When one HCl molecule in densified vitreous SiO2 (at the transition state in the bottleneck of one simulation cell, within a ring of 9 Si and 9 O, centered 1.99 Å from the nearest atom of the unperturbed glass, shortest contact H···O 1.51 Å) is calculated with r²SCAN+rVV10 (remark: the glass is a bond-switching model; for the intact gas, which may also react with the glass; the top is approximate, as no saddle converged), the Bader charge of the molecule is -0.02 e, the bond length in the molecule is 1.348 Å, the largest displacement of an atom of the glass is 0.65 Å and the strain energy of the glass is 1.73 eV.